Calculated properties

## monoclinic PdPtTe₂Se₂(0 1 0) in No. 14, 16.3 Å thick film
DFT (LDA) results
work function: 5.16 eV

## trigonal NbTaCN in No. 156, F_{N}, F doping level: 25%
DFT-r2SCAN results
density of states within about 0.4 eV of the Fermi level: 0.384 states/eV per atom

## K2NaAg3C6N6 in P-31m, B substituting for C, 1 in 12
DFT-r2SCAN results
substitution energy: 2.30 eV

## tetragonal Sn₂PbSSe₂(1 1 0) in No. 139, 5.9 Å thick film
DFT-PBEsol results
calculated band gap: 0.83 eV

## monoclinic Mg-Ir-Zn compound Mg₂IrZn₂(1 0 0) in No. 15, 9.1 Å thick film
DFT-HSE06 results
remark: doubtful: it includes the strain energy of another functional's geometry
surface energy: 0.98 J/m²

## triclinic manganese bismuth vanadium oxide MnBiVO₅ in No. 1
DFT-r2SCAN results
largest spin moment on one atom: 4.240 μB

## trigonal yttrium gallium nitride YGaN₂ in No. 156
PET-OMAD-S (machine-learned potential) results
remark: without LO-TO splitting
highest zone-center phonon: 623 cm⁻¹

## rhombohedral magnesium cadmium indium oxide MgCdIn₄O₈ in No. 160, Vac_{O}⁰ (next to 3 In and 1 Mg), 28-site supercell, all Δμ = 0 relative to the elemental phases
DFT-HSE06 results
remark: doubtful: it includes the strain energy of another functional's geometry
formation energy: 4.50 eV

## tetragonal titanium niobium selenide TiNbSe in No. 129
r2SCAN+D3(BJ) results
density of states within about 0.2 eV of the Fermi level: 0.564 states/eV per atom

## molybdenum dioxide, (110) surface slab, approx. thickness 10 Å, Se instead of the outermost O
DFT-PBEsol results
density of states within about 0.2 eV of the Fermi level: 0.553 states/eV per atom

## Ag2Zn3Al2 in C2/m, neutral Zn-on-Ag antisite, 28-atom cell, from the pure elements
DFT-HSE06 results
remark: doubtful: it includes the strain energy of another functional's geometry
formation energy: 0.09 eV

## SnPt2S2Se4 in C2/m, sheet, 2 layers
DFT-r2SCAN results
ionization energy: 5.95 eV

## tetragonal Mn-Pt-Pd compound MnPt₁₄Pd in No. 123, Pd_{Pt}⁰ (site 2 of 5), supercell size: 32 atoms
r2SCAN+rVV10 results
density of states within about 0.4 eV of the Fermi level: 1.221 states/eV per atom
spin polarisation near the Fermi level: 3.02 %
net spin moment of the cell: 12.57 μB
largest spin moment on one atom: 4.164 μB

## trigonal Ca-Au-Ag-In compound Ca₃Au₂AgIn₃ in No. 157, Vac_{Au}⁰, 27-site supercell, all Δμ = 0 relative to the elemental phases
DFT-HSE06 results
remark: doubtful: it includes the strain energy of another functional's geometry
formation energy: 1.61 eV

## Bi₂S₂Se, nanosheet
DFT-HSE06 results
ionization energy: 6.89 eV

## monoclinic Ni₄Sr₂SiGe in No. 11
DFT-PBEsol results
density of states within about 0.4 eV of the Fermi level: 0.498 states/eV per atom

## L12 Rh₃V, Fe_{V}, Fe doping level: 25%
r2SCAN+rVV10 results
density of states within about 0.4 eV of the Fermi level: 0.732 states/eV per atom
spin polarisation near the Fermi level: 6.53 %
net spin moment of the cell: 4.04 μB
largest spin moment on one atom: 3.413 μB

## TiWSi in Pnma, Nb substituting for Ti, 1 in 8
DFT-PBEsol results
density of states within about 0.4 eV of the Fermi level: 0.499 states/eV per atom

## tetragonal vanadyl molybdate in No. 85
AK13 results
remark: doubtful
calculated widest gap near the Fermi level: 1.259 eV
experiment: optical gap 0.9 eV (direct allowed extrapolation, lower of two edges, photoacoustic spectroscopy)

## rhombohedral Ba-Ag-Ga compound Ba₄Ag₂Ga in No. 166
DFT-r2SCAN results
lattice constant a: 5.794 Å
lattice constant c: 28.11 Å

## orthorhombic calcium zinc oxide CaZnO₂ in No. 62, Bi_{Ca}, substitution level 1/8
DFT-HSE06 results
substitution energy: 6.72 eV

## monoclinic La₄Br₅Cl(0 1 0) in No. 12, 6.0 Å thick film
DFT-r2SCAN results
mean distance to the nearest neighbour: 2.932 Å
distance between the film's outermost nuclei: 4.468 Å
shortest distance between two atoms: 2.726 Å

## monoclinic Ti-Pt-Cu-Ag compound Ti₂Pt₆CuAg₃ in No. 8
DFT-PBEsol results
bulk modulus: 210 GPa

## hexagonal Mn-Pd compound MnPd₃ in No. 194, Vac_{Mn}⁰, supercell size: 24 atoms
HSE12s results
density of states within about 0.4 eV of the Fermi level: 0.431 states/eV per atom
spin polarisation near the Fermi level: -58.46 %
net spin moment of the cell: 27.45 μB
largest spin moment on one atom: 4.582 μB

## rhombohedral Pt-Cu compound Pt₅Cu₃ in No. 166
DFT-PBEsol results
bulk modulus: 245 GPa

## tetragonal Ru₂YGeSi in No. 107
DFT-r2SCAN results
lattice constant a: 4.197 Å
lattice constant c: 9.685 Å
density: 7.625 g/cm³
mean distance to the nearest neighbour: 2.530 Å
shortest distance between two atoms: 2.348 Å

## WIr8 in I4/mmm, (001) surface, 5.8 Å film
HISS results
work function: 5.40 eV

## monoclinic magnesium cadmium mercury telluride MgCd₄HgTe₆ in No. 8, Vac_{Te}⁰ (site 6 of 6), supercell size: 36 atoms
DD-r2SCANH results
calculated widest gap near the Fermi level: 1.938 eV
calculated gap between filled and empty levels: 1.938 eV

## monoclinic lanthanum gold sulfide LaAuS₂ in No. 12
DFT-r2SCAN results
shortest distance between two atoms: 2.290 Å

## tetragonal magnesium cadmium telluride Mg₃CdTe₄ in No. 115, Se_{Te} (next to 2 Cd and 2 Mg), substitution level 1/16
DFT-HSE06 results
remark: doubtful: it includes the strain energy of another functional's geometry
substitution energy: -0.46 eV

## trigonal yttrium indium nitride Y₉In₃N₂ in No. 164, Fe_{In} (site 2 of 2), substitution level 1/6
DFT-PBEsol results
density of states within about 0.4 eV of the Fermi level: 0.717 states/eV per atom
spin polarisation near the Fermi level: -10.13 %
net spin moment of the cell: 1.795 μB
largest spin moment on one atom: 2.525 μB

## monoclinic lanthanum palladium germanide La₂PdGe₂ in No. 12, Ge_{Pd}⁰, 30-site supercell, all Δμ = 0 relative to the elemental phases
DFT-r2SCAN results
formation energy: 0.93 eV